Computed values

monoclinic (P21/c) ZrO2, clamped to the polar phase's (011) plane at -1% biaxial strain, in its own lowest orientation; DFT (PBEsol) (remark: not checked against measurements); mean static dielectric constant at fixed strain 23.9; static permittivity normal to the film (at fixed strain, with its long axis at about 45° to the film's normal, its twofold axis in the film's plane and the normal within its acute angle) 21.2; tr(ε_∞)/3 5.30; minimum principal static dielectric constant (clamped, constant strain) 18.0; median principal value of the static relative permittivity tensor, constant strain 25.0; largest principal static relative permittivity ε^S 28.6
tetragonal (P42/nmc) HfO2 with Al on 6.25% of the cation sites, compensating vacancies on 1.56% of the O sites and uncompensated vacancies on 3.12% of the O sites, stress-free, one quasi-random Hf30Al2O61 cell; DFT (PBEsol) (remark: the same calculation in r2SCAN+rVV10 missed its lab check; the tetragonal cell is distorted, and is tetragonal only on average); mean static dielectric constant at fixed strain 27.9; minimum principal static dielectric constant (clamped, constant strain) 22.0; median principal value of the static relative permittivity tensor, constant strain 29.9; largest principal static relative permittivity ε^S 31.9
ZrO2:Co (6.25 cat%) in the monoclinic P21/c phase with compensating V_O on 3.12% of sites, zero stress, one Zr30Co2O62 special quasirandom structure (SQS); DFT (PBEsol); mean static dielectric constant at fixed strain 20.2; minimum principal static dielectric constant (clamped, constant strain) 17.0; median principal value of the static relative permittivity tensor, constant strain 21.2; largest principal static relative permittivity ε^S 22.4
monoclinic (P21/c) ZrO2 with Ge on 3.12% of the cation sites and uncompensated vacancies on 3.12% of the O sites, stress-free, one quasi-random Zr31GeO62 cell; DFT (PBEsol) (remark: not checked against measurements); mean static dielectric constant at fixed strain 20.6; tr(ε_∞)/3 5.59; minimum principal static dielectric constant (clamped, constant strain) 17.2; median principal value of the static relative permittivity tensor, constant strain 21.2; largest principal static relative permittivity ε^S 23.3
Ca-doped m-ZrO2 (space group P21/c), 3.12 cat.% Ca, with 1.56% compensating and 1.56% uncompensated vacancies on the O sites, zero stress, one Zr31CaO62 special quasirandom structure (SQS); DFT-LDA (remark: not checked against measurements); mean static dielectric constant at fixed strain 19.4; tr(ε_∞)/3 5.47; minimum principal static dielectric constant (clamped, constant strain) 16.1; median principal value of the static relative permittivity tensor, constant strain 20.3; largest principal static relative permittivity ε^S 22.0
rutile-type TiO2 with 1 Al on the Ti sublattice and 1 F on the O sublattice per 8-formula-unit cell, monodomain (001) epilayer, -2% biaxial strain, most stable arrangement identified, sp. gr. Cm, ideal rutile crystal axes a ≤ b, constant-strain conditions at 0 K; r²SCAN+rVV10 with PBEsol's Born charges and ε∞ (remark: this method missed its lab check; undoped rutile TiO2 comes out much too soft); mean static relative permittivity 86.2; through-thickness static relative permittivity 97.8; static dielectric constant ε_0 in the a direction 80.5; static relative permittivity along the b axis 80.5; c-axis static κ 97.7
polar orthorhombic (Pca21) HfO2, (001) film at -3% biaxial strain; r2SCAN meta-GGA (remark: not checked against measurements); mean static dielectric constant at fixed strain 19.5; film k value (static, out-of-plane, fixed strain) 20.7; tr(ε_∞)/3 4.74; static dielectric constant for E ∥ a (long axis), clamped cell 17.3; ε_22^S (static) 20.4; static dielectric constant along the polar c axis at fixed strain 20.7
Y-doped polar orthorhombic Hf0.5Zr0.5O2 (Pca2₁) with Y on 12.5% of cation sites and charge-compensating vacancies on 3.12% of O sites, zero stress, one Hf14Zr14Y4O62 special quasirandom structure (SQS); r2SCAN meta-GGA; mean static dielectric constant at fixed strain 24.7; static dielectric constant for E ∥ a (long axis), clamped cell 20.8; ε_22^S (static) 24.8; static dielectric constant along the polar c axis at fixed strain 28.6
ZrO2:Ga (12.5 cat%) in the monoclinic P21/c phase with compensating V_O on 3.12% of sites, epitaxially strained to the (001) plane of the polar phase at -2% biaxial strain, in its own lowest-energy orientation, single Zr28Ga4O62 SQS; DFT (PBEsol) (remark: not checked against measurements); mean static dielectric constant at fixed strain 19.8; strain-clamped static relative permittivity normal to the film, longest cell axis out of plane and unique twofold axis in plane 17.4; tr(ε_∞)/3 5.23; minimum principal static dielectric constant (clamped, constant strain) 17.1; median principal value of the static relative permittivity tensor, constant strain 20.5; largest principal static relative permittivity ε^S 21.8
SrTiO3 (perovskite), (001) film clamped to the lattice of BaSnO3, space group Ima2, pseudocubic axes a ≤ b, single domain at 0 K and fixed strain; DFT-LDA (remark: the same calculation in r2SCAN+rVV10 missed its lab check; the cell is polar, so this may be a frozen ferroelectric's response; omits the quantum motion that keeps real SrTiO3 non-polar); mean static relative permittivity 31.0; through-thickness static relative permittivity 34.9; static dielectric constant ε_0 in the a direction 29.1; static relative permittivity along the b axis 29.1; c-axis static κ 34.9
monoclinic (P21/c) ZrO2 with Ti on 6.25% of the cation sites, clamped to the polar phase's (001) plane at -1% biaxial strain, in its own lowest orientation, one quasi-random Zr30Ti2O64 cell; r2SCAN meta-GGA (remark: not checked against measurements); mean static dielectric constant at fixed strain 21.0; strain-clamped static relative permittivity normal to the film, longest cell axis out of plane and unique twofold axis in plane 17.2; tr(ε_∞)/3 4.99; minimum principal static dielectric constant (clamped, constant strain) 16.7; median principal value of the static relative permittivity tensor, constant strain 22.9; largest principal static relative permittivity ε^S 23.5
anatase TiO2 co-doped with 1 Ca on Ti and 2 F on O sites per 16 formula units, lowest-energy configuration found, relaxed to zero stress, space group P-4m2, parent anatase axes with a ≤ b, single domain at 0 K and constant strain; DFT-LDA (remark: the same calculation in r2SCAN+rVV10 missed its lab check); mean static relative permittivity 37.2; static dielectric constant ε_0 in the a direction 43.7; static relative permittivity along the b axis 43.7; c-axis static κ 24.2
tetragonal (P42/nmc) Hf0.5Zr0.5O2 doped with 12.5 at.% Ce (cation basis), epitaxially strained to the (111) plane of the polar phase at -2% biaxial strain, in its own lowest-energy orientation, single Hf14Zr14Ce4O64 SQS; DFT-LDA (remark: the same calculation in r2SCAN+rVV10 missed its lab check); mean static dielectric constant at fixed strain 44.2; out-of-plane static dielectric constant (constant strain, fourfold axis ~55° from the surface normal) 62.5; minimum principal static dielectric constant (clamped, constant strain) 23.9; median principal value of the static relative permittivity tensor, constant strain 33.7; largest principal static relative permittivity ε^S 75.0
Ga-P co-doped m-HfO2 (P21/c), 9.38 cat% Ga and 9.38 cat% P, zero stress, one Hf26Ga3P3O64 special quasirandom structure (SQS); HSE06 hybrid DFT; mean static dielectric constant at fixed strain 17.2; minimum principal static dielectric constant (clamped, constant strain) 14.6; median principal value of the static relative permittivity tensor, constant strain 16.1; largest principal static relative permittivity ε^S 20.7
tetragonal (P42/nmc) Hf0.5Zr0.5O2 with Cd on 6.25% of the cation sites and compensating vacancies on 3.12% of the O sites, stress-free, one quasi-random Hf15Zr15Cd2O62 cell; HSE06 hybrid DFT (remark: the same calculation in r2SCAN+rVV10 missed its lab check; the tetragonal cell is distorted, and is tetragonal only on average); mean static dielectric constant at fixed strain 33.2; minimum principal static dielectric constant (clamped, constant strain) 24.7; median principal value of the static relative permittivity tensor, constant strain 30.9; largest principal static relative permittivity ε^S 43.9
Hf0.5Zr0.5O2:Y (18.8 cat%) in the monoclinic P21/c phase with compensating V_O on 4.69% of sites, zero stress, one Hf13Zr13Y6O61 special quasirandom structure (SQS); r²SCAN+rVV10; mean static dielectric constant at fixed strain 17.6; minimum principal static dielectric constant (clamped, constant strain) 15.6; median principal value of the static relative permittivity tensor, constant strain 18.1; largest principal static relative permittivity ε^S 19.1